DFT results

compound; space group; case; method; remark; DOS within ~0.4 eV of E_F [states/eV per atom]
triclinic ordered Ge2.5Si1.5C3; P1; neutral native germanium interstitial, calculated in a cell of 28 atoms; HSE; -; 0.074
rhombohedral Y3LaCa3Te8; R-3m; -; HSE; -; 0.293
cubic Ag2Pd6B; Fm-3m; neutral boron vacancy, calculated in a cell of 36 atoms; GGA-PBEsol; doubtful; 0.723
tetragonal Pt9TaHf2; P4/mmm; -; HSE; -; 0.445
trigonal V2Nb3HfN6; P3m1; neutral vanadium vacancy (site 1 of 2), calculated in a cell of 48 atoms; HSE; -; 0.252
triclinic IrBaO5; P-1; ruthenium-for-iridium substitution, 1 of 4 replaced; HSE; doubtful: a missing or small moment may come from starting with too little spin, or none; 0.190
orthorhombic Pt2Sc3Mg; Pmc21; zirconium-for-scandium substitution (site 1 of 3), 1 of 12 replaced; HSE; -; 0.602
Hf5Si3; P63/mcm; Co substituting for Si, 1 in 12; mBEEF; -; 0.573
tetragonal Sn4CuTi; P4/mcc; zirconium-for-titanium substitution, 1 of 4 replaced; r²SCAN; -; 0.587
Zr8N2O; C2/m; neutral N vacancy, 33-atom cell; BEEF-vdW; -; 0.726
monoclinic CoAc4Cl5; C2/m; neutral chlorine vacancy (6-fold site), calculated in a cell of 30 atoms; r²SCAN; -; 0.387
tetragonal Al3Ir4Hf; P4/mmm; -; MS0; -; 0.270